| crystal | space group | case | method | remark | result |
|---|---|---|---|---|---|
| FeMnY2O6 | P2_1/c | temperature: 300 | Boltzmann equation in r2SCAN+U | without scattering by spins | mean lattice thermal conductivity at 300 K by the Boltzmann equation in r2SCAN+U 5.82 W/(m K); lattice thermal conductivity in r2SCAN+U at 300 K in the worst direction 5.49 W/(m K); ratio of the lattice thermal conductivity in r2SCAN+U at 300 K in the best direction to that in the worst 1.1 |
| MgV2O4 | I41/a | temperature: 300 | Boltzmann equation in r2SCAN+U | without scattering by spins | mean lattice thermal conductivity at 300 K by the Boltzmann equation in r2SCAN+U 33.23 W/(m K); lattice thermal conductivity in its worst direction at 300 K by the Boltzmann equation in r2SCAN+U 33.20 W/(m K); ratio of the best direction's lattice thermal conductivity to the worst's at 300 K by the Boltzmann equation in r2SCAN+U 1.00 |
| NiAsO3 | P-1 | temperature: 300 | Boltzmann equation in r2SCAN+U | without scattering by spins | mean lattice thermal conductivity at 300 K by the Boltzmann equation in r2SCAN+U 6.06 W/(m K); lattice thermal conductivity in its worst direction at 300 K by the Boltzmann equation in r2SCAN+U 3.88 W/(m K); ratio of the best direction's lattice thermal conductivity to the worst's at 300 K by the Boltzmann equation in r2SCAN+U 2.10 |
| Ni15Ti4O24 | P-3m1 | temperature: 300, grain: 1 | Boltzmann equation in r2SCAN+U | without scattering by spins | mean lattice thermal conductivity at 300 K by the Boltzmann equation in r2SCAN+U 15.44 W/(m K); lattice thermal conductivity in its worst direction at 300 K by the Boltzmann equation in r2SCAN+U 14.74 W/(m K); ratio of the best direction's lattice thermal conductivity to the worst's at 300 K by the Boltzmann equation in r2SCAN+U 1.07; mean lattice thermal conductivity in grains of 1 nm at 300 K by the Boltzmann equation in r2SCAN+U 1.40 W/(m K) |
| Ca2VO3 | C2/m | temperature: 300, grain: 20 | Boltzmann equation in r2SCAN+U | without scattering by spins | mean lattice thermal conductivity at 300 K by the Boltzmann equation in r2SCAN+U 20.31 W/(m K); lattice thermal conductivity in its worst direction at 300 K by the Boltzmann equation in r2SCAN+U 19.58 W/(m K); ratio of the best direction's lattice thermal conductivity to the worst's at 300 K by the Boltzmann equation in r2SCAN+U 1.10; mean lattice thermal conductivity in r2SCAN+U at 300 K in grains of 20 nm 6.2 W/(m K) |